{"compound": "RuO2", "space_group": "P42/mnm", "system": "P trapped at a vacancy of O, P next to 3 O, host Ru displaced off the lattice sites, including the vacancy's formation, P taken from P2 gas, removed O referred to the pure element", "method": "PBEsol on rescaled r2SCAN geometries", "remark": "not checked against measurements; run without spin, though r2SCAN would give the crystal moments", "energy of solution ΔE_sol (ZPE not included) [eV]": 1.12, "energy of solution corrected for zero-point vibrations using r2SCAN frequencies [eV]": 1.21}
{"compound": "molybdenum silicide (Mo3Si)", "space_group": "Pm-3n, #223", "system": "W substituting for Si", "method": "optB86b-vdW on r2SCAN geometries", "remark": "not checked against measurements", "heat of solution of tungsten (references: bulk W and bulk Si) [eV]": 2.19}
{"compound": "Mo3Al", "space_group": "Pm-3n", "system": "Pd on Mo's site, rich limits set by the pure elements or spontaneous vacancies, ignoring other compounds", "method": "RPBE on r2SCAN geometries", "remark": "not checked against measurements", "Pd impurity formation energy in the Mo-rich limit, referenced to bulk Pd [eV]": 0.84, "Pd impurity formation energy in the Al-rich limit, referenced to bulk Pd [eV]": 0.53}
{"compound": "an extra Mo atom in amorphous CaMgSi2O6", "system": "charge +3, Fermi level at mid-gap, mean over cells' lowest sites", "method": "HSE06 on r2SCAN geometries", "remark": "not checked against measurements; a learned potential made the glass", "solution energy relative to a free molybdenum atom [eV]": -4.90}
{"compound": "nickel silicide (Ni2Si)", "space_group": "Pnma, #62", "system": "Mo substituting for Ni, most favorable crystallographically distinct site", "method": "r2SCAN", "remark": "not checked against measurements", "heat of solution of molybdenum (references: bulk Mo and bulk Ni) [eV]": 1.01}
{"compound": "niobium silicide (NbSi2)", "space_group": "P6222, #180", "system": "bound B–vacancy pair, with the vacancy on the Si site,, B with 7 Si and 5 Nb neighbors, incl. vacancy formation, μ_B from α-rhombohedral B, μ_Si from pure Si", "method": "RPBE on rescaled r2SCAN geometries", "remark": "not checked against measurements", "energy of solution ΔE_sol (ZPE not included) [eV]": 1.61}
{"compound": "rhodium silicide (RhSi)", "space_group": "Pnma, #62", "system": "Na substituting for Si", "method": "optB86b-vdW on r2SCAN geometries", "remark": "not checked against measurements", "heat of solution of sodium (references: bulk Na and bulk Si) [eV]": 3.22}
{"compound": "Au-Al compound AuAl2", "space_group": "Fm-3m, #225", "system": "Bi substituting for Au", "method": "r2SCAN", "remark": "not checked against measurements", "heat of solution of bismuth (references: bulk Bi and bulk Au) [eV]": 2.65}
{"compound": "NbN", "space_group": "P-6m2", "system": "Os on N's site", "method": "r2SCAN", "remark": "not checked against measurements; may not be converged with the cell's size", "solution energy of Os relative to bulk Os and N2 [eV]": 11.10}
{"compound": "palladium silicide (Pd2Si)", "space_group": "P-62m, #189", "system": "Hf substituting for Pd, most favorable crystallographically distinct site", "method": "PBEsol on r2SCAN geometries", "remark": "not checked against measurements; the whole cell distorts, so it may depend on the cell's size", "heat of solution of hafnium (references: bulk Hf and bulk Pd) [eV]": -0.12}
{"compound": "zirconium boride (ZrB2)", "space_group": "P6/mmm, #191", "system": "Li substituting for Zr, rich limits from the elemental reference phases or the onset of spontaneous vacancy formation, neglecting secondary compound phases", "method": "RPBE on r2SCAN geometries", "remark": "not checked against measurements; may not be converged with the cell's size", "Li impurity formation energy in the Zr-rich limit, referenced to bulk Li [eV]": 2.90, "Li impurity formation energy in the B-rich limit, referenced to bulk Li [eV]": -0.09}
{"compound": "iridium silicide (IrSi)", "space_group": "Pnma, #62", "system": "bound Cl–vacancy pair, with the vacancy on the Ir site,, Cl coordinated by 4 Si and 1 Ir, vacancy formation energy included, Cl referenced to Cl2 gas and removed Ir to elemental Ir", "method": "RPBE on rescaled r2SCAN geometries", "remark": "not checked against measurements", "energy of solution ΔE_sol (ZPE not included) [eV]": 3.40, "energy of solution corrected for zero-point vibrations using r2SCAN frequencies [eV]": 3.44}
{"compound": "TaN", "space_group": "P-6m2", "system": "interstitial Sn", "method": "RPBE on r2SCAN geometries", "remark": "not checked against measurements; it pushes an atom of N off its site", "heat of solution of Sn from bulk tin [eV]": 14.15}
{"compound": "Rh-Al compound RhAl", "space_group": "Pm-3m, #221", "system": "Re substituting for Al", "method": "r2SCAN", "remark": "not checked against measurements", "heat of solution of rhenium (references: bulk Re and bulk Al) [eV]": 4.30}
{"compound": "RuSi", "space_group": "Pm-3m", "system": "Re on Ru's site", "method": "PBEsol on r2SCAN geometries", "remark": "not checked against measurements", "heat of solution of rhenium (references: bulk Re and bulk Ru) [eV]": 0.69}
{"compound": "MoSi2", "space_group": "I4/mmm", "system": "Cl trapped at a vacancy of Mo, Cl next to 5 Si, including the vacancy's formation, Cl taken from Cl2 gas, removed Mo referred to the pure element", "method": "r2SCAN+rVV10 on rescaled r2SCAN geometries", "remark": "not checked against measurements; vacancy energies converge slowly with the cell's size in this crystal", "energy of solution ΔE_sol (ZPE not included) [eV]": 6.29, "energy of solution corrected for zero-point vibrations using r2SCAN frequencies [eV]": 6.33}
{"compound": "ZrC", "space_group": "Fm-3m", "system": "Fe on Zr's site", "method": "optB86b-vdW on r2SCAN geometries", "remark": "not checked against measurements", "heat of solution of iron (references: bulk Fe and bulk Zr) [eV]": 4.96}
{"compound": "molybdenum phosphide (MoP)", "space_group": "P-6m2, #187", "system": "Cd substituting for P, rich limits from the elemental reference phases or the onset of spontaneous vacancy formation, neglecting secondary compound phases", "method": "r2SCAN", "remark": "not checked against measurements", "Cd impurity formation energy in the Mo-rich limit, referenced to bulk Cd [eV]": 2.62, "Cd impurity formation energy in the P-rich limit, referenced to bulk Cd [eV]": 4.03}
{"compound": "zirconium silicide (ZrSi2)", "space_group": "Cmcm, #63", "system": "Fe substituting for Zr, rich limits from the elemental reference phases or the onset of spontaneous vacancy formation, neglecting secondary compound phases", "method": "PBEsol on r2SCAN geometries", "remark": "not checked against measurements; may not be converged with the cell's size", "Fe impurity formation energy in the Zr-rich limit, referenced to bulk Fe [eV]": 3.29, "Fe impurity formation energy in the Si-rich limit, referenced to bulk Fe [eV]": 1.01}
{"compound": "tungsten carbide (W2C)", "space_group": "P-31m, #162", "system": "Cd substituting for W, rich limits from the elemental reference phases or the onset of spontaneous vacancy formation, neglecting secondary compound phases", "method": "optB86b-vdW on r2SCAN geometries", "remark": "not checked against measurements", "Cd impurity formation energy in the W-rich limit, referenced to bulk Cd [eV]": 2.62, "Cd impurity formation energy in the C-rich limit, referenced to bulk Cd [eV]": 2.54}
{"compound": "Co", "space_group": "P63/mmc, #194", "system": "S at a vacancy trap site, ferromagnetic state, S–Co coordination number 12, including the cost of creating the vacancy, S from gaseous S2", "method": "r2SCAN on rescaled RPBE geometries", "remark": "not checked against measurements; this functional tends to overestimate metals' moments", "energy of solution ΔE_sol (ZPE not included) [eV]": -0.11, "ZPE-corrected solution energy (ZPE from RPBE) [eV]": -0.12}
{"compound": "tantalum nitride (Ta5N6)", "space_group": "P63/mcm, #193", "system": "Sn substituting for N", "method": "r2SCAN", "remark": "not checked against measurements; the ideal crystal is unstable in this method", "solution energy of Sn relative to bulk Sn and N2 [eV]": 6.81}
{"compound": "amorphous Ru50Zr50 with one added P atom", "system": "relaxed from the largest voids, site-averaged", "method": "PBEsol on r2SCAN geometries", "remark": "not checked against measurements; a learned potential made the glass", "insertion energy relative to bulk P [eV]": -2.05, "E_sol(TS) of the lowest-barrier hop, ref. bulk P [eV]": -1.30}
{"compound": "an extra Mo atom in amorphous Al2SiO5", "system": "charge 0, mean over cells' lowest sites", "method": "r2SCAN", "remark": "not checked against measurements; a learned potential made the glass", "insertion energy relative to bulk Mo [eV]": 3.53, "solution energy relative to a free molybdenum atom [eV]": -2.09}
{"compound": "SnO2 glass", "system": "one Ne atom, lowest-energy interstitial site of one cell, centre 2.7 Å from the nearest pristine host atom, shortest contact with the host Ne···O 2.73 Å", "method": "r2SCAN+rVV10", "remark": "not checked against measurements; a learned potential made the glass", "ΔE_sol (free gas → dissolved state, negative if exothermic) [eV]": -0.14, "vibrational zero-point contribution to the solution energy E_sol [eV]": 0.02}
{"compound": "Ni-Al compound NiAl", "space_group": "Pm-3m, #221", "system": "Re substituting for Al, rich limits from the elemental reference phases or the onset of spontaneous vacancy formation, neglecting secondary compound phases", "method": "RPBE on r2SCAN geometries", "remark": "not checked against measurements", "Re impurity formation energy in the Ni-rich limit, referenced to bulk Re [eV]": 1.27, "Re impurity formation energy in the Al-rich limit, referenced to bulk Re [eV]": 2.31}
{"compound": "amorphous HfO2 with one added Mn atom", "system": "net charge +1, Fermi energy at midgap, cell average over ground-state sites", "method": "DD-PBE0 on r2SCAN geometries", "remark": "not checked against measurements; a learned potential made the glass; an electronic state is unsure; the glass settled further in some cells; charge or spin leaves the guest in some cells", "solution energy relative to a free manganese atom [eV]": -2.60}
{"compound": "nickel silicide (NiSi2)", "space_group": "Fm-3m, #225", "system": "K substituting for Ni, rich limits from the elemental reference phases or the onset of spontaneous vacancy formation, neglecting secondary compound phases", "method": "RPBE on r2SCAN geometries", "remark": "not checked against measurements", "K impurity formation energy in the Ni-rich limit, referenced to bulk K [eV]": 7.81, "K impurity formation energy in the Si-rich limit, referenced to bulk K [eV]": 6.87}
{"compound": "one additional Mo atom in normal-density a-SiO2 (bond-switching model)", "system": "net charge +3, Fermi energy at midgap, cell average over ground-state sites", "method": "DD-PBE0 on r2SCAN geometries", "remark": "not checked against measurements; the glass is a bond-switching model", "solution energy relative to a free molybdenum atom [eV]": 1.27}
{"compound": "tungsten carbide (WC)", "space_group": "P-6m2, #187", "system": "Cr substituting for W, rich limits from the elemental reference phases or the onset of spontaneous vacancy formation, neglecting secondary compound phases", "method": "PBEsol on r2SCAN geometries", "remark": "not checked against measurements", "Cr impurity formation energy in the W-rich limit, referenced to bulk Cr [eV]": 0.74, "Cr impurity formation energy in the C-rich limit, referenced to bulk Cr [eV]": 0.25}
{"compound": "Zr", "space_group": "P63/mmc, #194", "system": "Cr in an interstitial position", "method": "optB86b-vdW on r2SCAN geometries", "remark": "not checked against measurements", "heat of solution of Cr from bulk chromium [eV]": 2.04}
{"compound": "TiAlN2", "space_group": "I41/amd", "system": "interstitial He, most stable site, He taken from He gas", "method": "r2SCAN+rVV10 on rescaled r2SCAN geometries", "remark": "not checked against measurements", "energy of solution ΔE_sol (ZPE not included) [eV]": 5.18, "energy of solution corrected for zero-point vibrations using r2SCAN frequencies [eV]": 5.35}